DFT results

## 4H-CSi, Cu_Si, 4H polytype, charge -1, spin 1, on the hexagonal site of Si, about C3v symmetry, nucleus: Cu with 4 C at 2.00 to 2.03 Å, part of the defect and with the most spin
r2SCAN on HSE06 geometries results
remark: not fully relaxed
net spin on the atom (in its Voronoi cell): 0.582 electrons

## monoclinic HfO2 (P21/c), C on O's site next to a vacancy of O, charge +1, spin 1/2, on the O site with 4 Hf at a mean 2.20 Å and the O site with 3 Hf at a mean 2.08 Å, about C1 symmetry, nucleus: Hf with 6 O at 2.05 to 2.28 Å and 1 C at 2.37 Å, 2.37 Å from the atom with the most spin
HSE06 results
remark: this charge is never the stable one
net spin on the atom (in its Voronoi cell): 0.027 electrons
net s spin on the atom (in its PAW sphere): 0.001 electrons
net p spin on the atom (in its PAW sphere): 0.003 electrons
net d spin on the atom (in its PAW sphere): 0.018 electrons